| crystal | space group | case | method | result | observed |
|---|---|---|---|---|---|
| rhombohedral NaAgF$_2$ | R$\bar{3}$m, rhombohedral | - | HSE06+BSE | E$_b$^exc of the direct-exciton ground state 1.839 eV; lowest bright exciton energy 3.736 eV; RI at 589 nm (incl. excitons) 1.983 | - |
| Hf3GeO8 | I-42m | - | HSE06+BSE | E$_b$^exc of the direct-exciton ground state 0.591 eV; lowest bright exciton energy 5.983 eV; RI at 589 nm (incl. excitons) 2.160 | - |
| orthorhombic CaY$_2$O$_4$ | Cmcm, orthorhombic | - | G0W0+BSE | E$_b$^exc of the direct-exciton ground state 0.588 eV; RI at 589 nm (incl. excitons) 1.948 | - |
| trigonal Cs$_3$AgMoWO$_8$ | P3m1, trigonal | at the lattice parameters of Cs$_3$NaMoWO$_8$ | HSE06+BSE | E$_b$^exc of the direct-exciton ground state 1.974 eV; RI at 589 nm (incl. excitons) 1.842 | - |
| cubic Ba$_2$SrSO$_6$ | Fm$\bar{3}$m, cubic | under 1.5 GPa | HSE06+BSE | E$_b$^exc of the direct-exciton ground state 0.677 eV; RI at 589 nm (incl. excitons) 2.044 | - |
| orthorhombic AlBN$_2$ | Pmc2$_1$, orthorhombic | under 4 GPa | HSE06+BSE | E$_b$^exc of the direct-exciton ground state 0.399 eV; lowest bright exciton energy 5.771 eV; RI at 589 nm (incl. excitons) 2.196 | - |
| cubic AlAsO$_4$ | F$\bar{4}$3m, cubic | - | G0W0+BSE | E$_b$^exc of the direct-exciton ground state 1.993 eV; RI at 589 nm (incl. excitons) 1.442 | AlAsO4 (trigonal, P3121): refractive index = 1.596 (at 589.6 nm) |
| BeO | I4/m | +1.5% biaxial strain in the (001) plane | HSE06+BSE | E$_b$^exc of the direct-exciton ground state 0.763 eV; lowest bright exciton energy 7.357 eV; RI at 589 nm (incl. excitons) 1.700 | unstrained BeO (hexagonal, P63mc): refractive index = 1.719 (293 K); unstrained BeO (wurtzite, P63mc): exciton binding energy = 175 meV, or 0.175 eV |